{"compound": "free-standing (110) slab of tetragonal (P42/nmc) Hf0.5Zr0.5O2 with 2 cation layers", "system": "indices w.r.t. 3.6×3.6×5.2 Å cell, alt. Hf/Zr planes, clean, symmetry locked", "method": "one-shot HSE06 on r²SCAN+rVV10 orbitals and geometries", "remark": "this method missed its lab check; keeps its phase only while its symmetry is held; the k-mesh can miss a band edge", "ionisation potential from the bulk valence band maximum averaged over the two faces [eV]": 9.45}
{"compound": "a free-standing (101) film of 10 cation layers cut from tetragonal (P42/nmc) ZrO2", "system": "indexed on a 3.6 × 3.6 × 5.2 Å cell, bare", "method": "r²SCAN+rVV10", "remark": "the same calculation in HSE06 missed its lab check; the k-mesh can miss a band edge", "ionisation potential from the bulk valence band maximum averaged over the two faces [eV]": 7.55}
{"compound": "a free-standing (001) film of 8 cation layers cut from polar orthorhombic (Pca21) HfO2", "system": "polar axis c, with 2 H2O taken up on each face and 1 × (H⁺ taken off on the positive face and H⁺ added on the negative face) per 26 Å² cell", "method": "one-shot HSE06 on r²SCAN+rVV10 orbitals and geometries", "remark": "not checked against measurements; sensitive to the arrangement of H; the k-mesh can miss a band edge", "ionization energy at the positive polar face [eV]": 6.80, "ionization potential (IP) of the negative polar face [eV]": 5.87, "electron affinity (positive polarization face) [eV]": 1.57, "Eea (negatively polarised face) [eV]": 0.65, "calculated energy gap (counting any surface states) [eV]": 5.2}